Simulation summary

interstitial O near the interface of SiO2 on the polar faces of 4H-SiC, 0.4 Å into the amorphous SiO2 from interface 2, the C face, (000-1), of 4H-SiC against SiO2, bonded to 1 C + 1 Si at charge +1, bonded to 3 Si at charge -2 by HSE06 (remark: one site in one model; one charge is only metastable; this method missed its lab check; includes rebonding) => fixed-geometry -1 → 0 level above the valence-band edge of 4H-SiC 0.76 eV, E_relax after vertical transition (-1 → 0) 2.99 eV, mass-weighted displacement ΔQ between charge states 0 and -1 7.4 amu^½ Å